First-principles data

With HSE06, we obtain for the Ru-Rh-Sn compound Ru$_{3}$RhSn$_{8}$ (P422) ((100) in-plane biaxial strain of +2%) a calculated band gap of 0.00 eV.

Experimentally, unstrained Sb2Te3 (tetradymite, R-3m) has a band gap of 0.3 eV (298 K). With r2SCAN, we obtain for Sb$_{2}$Te$_{3}$ (antimony telluride) (I4$_{1}$md) (at the lattice parameters of In$_{2}$Te$_{3}$) a calculated band gap of 0.35 eV.

Calculations on LaSc2AlN4 (Pmmm) (on the lattice of YSc2AlN4) with r2SCAN yield a calculated band gap of 0.00 eV.

Calculations on the V-Co compound V$_{2}$Co (I4/mcm) (at the lattice parameters of Ta$_{2}$Co) with r2SCAN yield a calculated band gap of 0.00 eV.

With HSE06, we obtain for Er$_{2}$BiO$_{2}$ (erbium bismuth oxide) (I4/mmm) (at the lattice parameters of La$_{2}$BiO$_{2}$) a calculated band gap of 0.00 eV.

With r2SCAN, we obtain for Li$_{2}$BaTiO$_{4}$ (lithium barium titanium oxide) (I$\bar{4}$2m) (uniaxially strained by +1.5% along [001]) a calculated band gap of 5.03 eV.

Calculations on Cd$_{4}$Zn$_{2}$Se$_{2}$Te$_{3}$S (P1) (+2% equibiaxial strain in (100), other strain components zero) with DD-r²SCANH yield a calculated band gap of 1.71 eV.

With HSE06, we obtain for the Sc-La-Cu compound Sc$_{2}$LaCu (P4mm) a calculated band gap of 0.00 eV.

In experiments on unstrained Sb2S3 (stibnite, Pnma), the band gap is 1.72 eV. With r²SCAN+D4, we obtain for Sb$_{2}$S$_{3}$ (antimony trisulfide) (P2$_{1}$/c) ((010) in-plane biaxial strain of -1.6%) a calculated band gap of 1.71 eV.

Calculations on CsNaPH (P3m1) (under an applied pressure of 3 GPa) with HSE06 yield a calculated band gap of 2.26 eV.

Calculations on Ru$_{4}$HfSi$_{3}$ (ruthenium hafnium silicide) (Im$\bar{3}$m) with PBEsol yield a calculated band gap of 0.00 eV.

Calculations on Mg$_{2}$PbS$_{3}$ (magnesium lead sulfide) (P$\bar{3}$m1) with r2SCAN yield a calculated band gap of 1.57 eV.

With r2SCAN, we obtain for YScO$_{4}$ (yttrium scandium oxide) (Cm) (under an applied pressure of 6 GPa) a calculated band gap of 4.19 eV.

With PBEsol, we obtain for Sr$_{2}$FeO$_{2}$F$_{2}$ (I4/mmm) ([110] axis strained by -3.6%, remaining dimensions unchanged) a calculated band gap of 0.00 eV.

With HSE06, we obtain for Al$_{3}$BNP$_{3}$ (Cm) a calculated band gap of 0.92 eV.

In the lab, unstrained BeSe (adamantine, F-43m) shows a band gap of 4.3 eV (300 K). With AK13, we obtain for BeSe (beryllium selenide) (P4/nmm) (uniaxially strained by -1% along [100]) a calculated band gap of 4.02 eV.

With B1WC, we obtain for Mg3BN3 (P4/mmm) (at 15 GPa) a calculated band gap of 1.22 eV.

Calculations on LaRu$_{2}$GeSi (I4mm) with PBEsol yield a calculated band gap of 0.00 eV.

Calculations on ordered Mg$_{0.5}$Cd$_{0.25}$Zn$_{0.25}$Te (Cm) with BEEF-vdW yield a calculated band gap of 1.33 eV.

With WC, we obtain for Hg$_{2}$AgAlTe$_{4}$ (mercury silver aluminum telluride) (I$\bar{4}$2m) (remark: doubtful: the gap is so narrow that the bands may be crossed or inverted) a calculated band gap of 0.06 eV.

Calculations on B$_{5}$N$_{3}$P$_{2}$ (Imm2) with HSE06 yield a calculated band gap of 0.97 eV.

With HSE12s, we obtain for Ga$_{4}$As$_{2}$BiP (I$\bar{4}$) (+1.6% equibiaxial strain in (110), other strain components zero) a calculated band gap of 0.48 eV.

Calculations on ordered Ge$_{0.5}$Si$_{0.5}$C (R3m) (under an applied pressure of 10 GPa) with GFN1-xTB (tight binding) yield a calculated band gap of 0.65 eV.

Calculations on Ba3P2O2Se6 (P-3m1) (-1.5% biaxial strain in the (0001) plane) with DD-RSH-CAM+SOC yield a calculated band gap of 2.51 eV.

Calculations on ordered Cd$_{0.5}$Hg$_{0.5}$Te (I$\bar{4}$2d) with HSE06 yield a calculated band gap of 0.69 eV.

With SG4, we obtain for Cu$_{2}$CdPbS$_{2}$Se$_{2}$ (C2) (+1.2% shear, axes [010] and [100]) a calculated band gap of 0.00 eV.

With rSCAN, we obtain for Cs$_{2}$LiAlCl$_{6}$ (cesium lithium aluminum chloride) (Fm$\bar{3}$m) ((111) in-plane biaxial strain of +2.25%) a calculated band gap of 4.55 eV.

With optB86b-vdW, we obtain for HfNbTa$_{2}$C$_{4}$ (hafnium niobium tantalum carbide) (P2/m) a calculated band gap of 0.00 eV.

With PBEsol, we obtain for RbMgSb (rubidium magnesium antimonide) (P4/nmm) a calculated band gap of 1.08 eV.

Measurements on unstrained ZnTiO3 (R-3) find a band gap of 3.1 eV. Calculations on ZnTiO$_{3}$ (zinc metatitanate) (P$\bar{1}$) ((001) in-plane biaxial strain of +1%) with PBEsol yield a calculated band gap of 3.23 eV.

With HSE06, we obtain for CsCdInBr$_{2}$Cl$_{4}$ (C2) a calculated band gap of 4.54 eV.

With HSE12s, we obtain for Ga$_{2}$BN$_{2}$P (Imm2) a calculated band gap of 2.16 eV.